Calculated properties

## rutile TiO2 with 4 Ti replaced by Sb, plus 1 Ti vacancy, per 16 formula units, lowest arrangement found, stress-free, space group C2/m, the ideal rutile cell's axes a ≤ b
PBEsol results
remark: the same calculation in PBEsol on the r2SCAN+rVV10 structure missed its lab check; the rutile cell can't hold a distortion that may lower it
optical dielectric constant along the a axis: 5.76
high-frequency dielectric constant along b: 5.81
clamped-ion dielectric constant in the c direction: 6.88